Simulation summary

Task: estimate the r2SCAN+rVV10 result for HgCd2S3 (Cc).
Answer: formation enthalpy -0.59 eV per atom

Q: What does r2SCAN give for the (111) surface of HfZrO4 (P21) (remark: may be polar)?
A: The surface energy is 1.59 J/m².